DFT results

* simple cubic Bi in Pm-3m: PW91 (remark: doubtful: it includes the strain energy of another functional's geometry) energy relative to the Cmce structure -33.84 meV/atom
* Mo3ReS5Se3 in P3m1, +1.6% isotropic strain within the (0001) plane: r2SCAN+rVV10 magnetic moment 0.06 μB/atom